{"compound": "O vacancy with Mg in place of Hf beside it near the interface of amorphous HfO2 on amorphous In2O3", "system": "0.6 Å into the amorphous In2O3 from interface 1", "method": "HSE", "remark": "one site in one model; one charge is only metastable; the glass itself may hold the carrier; this method missed its lab check", "transition level above valence band of amorphous In2O3 (-1/-2) [eV]": 2.19}
{"compound": "the gas-phase oxidative addition MoI4 + H2 → MoH2I4", "method": "transition-state theory with Eckart tunneling on ωB97M-V//ωB97X-D3(BJ)", "remark": "this method missed its lab check on rates; in ωB97M-V at 300 °C it's limited by the product's own Gibbs energy, so only an upper bound; needs a change of spin, so may be far slower; may be far slower at low pressure; a path in another spin may be far faster; the path was sought to a higher form of the product, so it may be slower", "log10 of the rate constant in cm³ molecule⁻¹ s⁻¹ (100 °C, singlet path, high-pressure limit)": -29.0, "log10 of the rate constant in cm³ molecule⁻¹ s⁻¹ (200 °C, singlet path, high-pressure limit)": -25.4, "log10 of the rate constant in cm³ molecule⁻¹ s⁻¹ (300 °C, singlet path, high-pressure limit)": -23.0, "log10 of the rate constant in cm³ molecule⁻¹ s⁻¹ (400 °C, singlet path, high-pressure limit)": -21.3}
{"compound": "wurtzite Zn0.67Mg0.33O(0001) capacitor with short-circuited Rh(111) electrodes", "system": "8 cation planes thick, ordered alloy with zigzag chains of the rarer cation, fcc Rh strained to fit the film, abrupt single-domain model, at the interface that the polarization points toward", "method": "r2SCAN+rVV10", "remark": "not checked against measurements", "areal density of contacts from the film's Zn to the electrode's Rh [per nm²]": 15.9, "shortest length of contacts from the film's Zn to the electrode's Rh [Å]": 2.55, "mean length of contacts from the film's Zn to the electrode's Rh [Å]": 2.74, "areal density of contacts from the film's Mg to the electrode's Rh [per nm²]": 9.8, "shortest length of contacts from the film's Mg to the electrode's Rh [Å]": 2.73, "mean length of contacts from the film's Mg to the electrode's Rh [Å]": 3.03}
{"compound": "Si (elemental silicon)", "system": "pair made of substitutional gold and an iron interstitial defect, charge -1, spin 2, about Cs symmetry, nucleus: Si with 4 Si at 2.33 to 2.36 Å, 4.74 Å from the atom with the most spin, mean of 2 alike", "method": "r2SCAN on HSE06 geometries", "remark": "the ground state is unsure; the isotropic part lacks core polarization", "isotropic ²⁹Si hyperfine coupling a [MHz]": -13.0, "axial ²⁹Si hyperfine coupling b (A∥ = a + 2b) [MHz]": -1.82}